DFT results

crystal	space group	system	theory	result
SnCl2	C2/m	neutral Cl vacancy (site 1 of 3), 27-atom cell	PBE0-1/3	calculated gap between filled and empty levels 1.939 eV; net spin moment of the cell 1 μB; largest spin moment on one atom 0.167 μB
O2 Si1	C2	vanadium substitutional on silicon (site 4 of 4), 12.5% V-doped	HSE	calculated gap between filled and empty levels 2.933 eV; net spin moment of the cell 1 μB; largest spin moment on one atom 0.725 μB
As1 Na1 S2	Cc	chlorine substitutional on sulfur (ClS) (4-fold site), substituted fraction x = 1/16	HSE	calculated gap between filled and empty levels 1.037 eV; net spin moment of the cell 1 μB; largest spin moment on one atom 0.328 μB
Cd2 P1 Sb3 Sn2	C2	indium substitutional on tin (InSn), substituted fraction x = 1/8	MS1	calculated gap between filled and empty levels 0.000 eV